L21 TaFe₂Al (under biaxial strain of +0.8% in the (110) plane) was studied in r2SCAN meta-GGA (remark: without LO-TO splitting), where its highest optical phonon frequency at Γ equals 349 cm⁻¹. ScHfAu2 (Fm-3m) was studied in HSE06 hybrid DFT, where its theoretical energy band gap equals 0.00 eV.